Calculated properties

At the HSE06 level, tetragonal Bi2O2Te (No. 139) shows a calculated band gap of 0.35 eV.

At the HSE06 level, rhombohedral RbSbTe2 (No. 166) shows a calculated lowest direct bandgap of 1.63 eV.